Calculated properties

The etch step (*O)3SiCl + HCl(g) → (*O)2SiCl2 + *OH (HCl breaking the Si-O back bond) on SiO<sub>2</sub> (amorphous, OH surface density 4.1/nm²) (Si site with initial Si-O bond lengths of 1.61, 1.62 and 1.64 Å and Si-Cl of 2.04 Å, cleavage of the 1.64 Å bond, 1.45 nm² surface cell) was studied in rev-vdW-DF2//r2SCAN+rVV10 (remark: r2SCAN+rVV10 missed its lab check on barriers; one patch of a glass that a learned potential made; one site of one small amorphous model; the reference surface relaxed to a lower form; the surface is metastable, as it has a lower form), where its barrier height ΔE‡ above the adsorbed pre-reaction complex equals 1.24 eV, its barrier height relative to the separated reactants equals 0.80 eV and its backward barrier equals 1.42 eV.

Within RPBE//r2SCAN+rVV10, the reaction GeH2(g) + Cl* → GeH2Cl* (insertion in a surface bond) at a surface Si atom on Cl-covered Si(110) (1.25 nm² cell) (remark: not checked against measurements; includes the strain of a crowded layer) is found to have a ΔE‡ (from the adsorbed state) of 0.90 eV, a transition state energy with respect to the isolated reactants of 0.96 eV, a reverse activation barrier E<sub>a</sub>(rev) of 0.09 eV and an energetic span of the reaction path (largest rise from any state to a later one) of 0.96 eV.